First-principles data

[HSE06] TiRu2IrCo4 in C2/m, iron atom occupying a cobalt lattice site (site 1 of 3), 1 in 16 (remark: doubtful: the cells may be in different spin or electronic states, so their differences needn't come from the stated change): density of electronic states g(E) within roughly 0.4 eV on either side of the Fermi level = 0.413 states/eV per atom, net spin magnetisation per cell = 35.07 μB